Calculations on the point defect W_{i} in cubic boron arsenide with HSE06 hybrid DFT (remark: a lower state may be missing; this method missed its lab check on levels) yield a zero phonon line (electron capture at charge +1) of 1.16 eV, a relaxation energy (electron capture at charge +1) of 0.13 eV, a mean phonon energy (electron capture at charge +1) of 37 meV, a lower bound on the Huang Rhys factor (electron capture at charge +1) of 3.4, a classical barrier to nonradiative capture (electron capture at charge +1) of 2.14 eV and an emission peak if radiative (electron capture at charge +1) of 1.03 eV. With r2SCAN with HSE06 band edges, we obtain for the point defect Ru_{i} in YAl3N4 (Cm, no. 8) (an ordered alloy) (remark: a lower state may be missing) a zero phonon line (hole capture at charge 0) of 1.86 eV, a relaxation energy (hole capture at charge 0) of 0.60 eV and an emission width at 300 K (hole capture at charge 0) of 0.49 eV. With DD-RSH-CAM, we obtain for the point defect W_{i} in 2H-molybdenum disulfide (remark: a lower state may be missing; a charge may not be stable; this method missed its lab check on levels) a zero phonon line (hole capture at charge +1) of 0.75 eV, a relaxation energy (hole capture at charge +1) of 0.05 eV, an emission peak if radiative (hole capture at charge +1) of 0.70 eV and an emission width at 300 K (hole capture at charge +1) of 0.12 eV. With r2SCAN with HSE06 band edges, we obtain for the point defect Ce_{La} in A-type lanthanum oxide (remark: not checked against measurements) a zero phonon line (hole capture at charge 0) of 3.10 eV, a relaxation energy (hole capture at charge 0) of 0.98 eV, a mean phonon energy (hole capture at charge 0) of 55 meV, a lower bound on the Huang Rhys factor (hole capture at charge 0) of 17.7, a classical barrier to nonradiative capture (hole capture at charge 0) of 1.15 eV and an emission width at 300 K (hole capture at charge 0) of 0.62 eV.